DFT-HSE06 gives AuCs₃O (Pm-3m, #221) a theoretical band gap of 0.77 eV. r2SCAN+rVV10 predicts that cubic perovskite ZrBaO₃ has a density-of-states mass of the electrons of 1.51 mₑ, an electron mass in the lightest direction of 0.55 mₑ, an electron mass in the heaviest direction of 0.55 mₑ, an electrons' distance to the next band at their edge of 0.00 eV, a density-of-states mass of the holes of 6.68 mₑ and a hole mass in the lightest direction of 2.00 mₑ.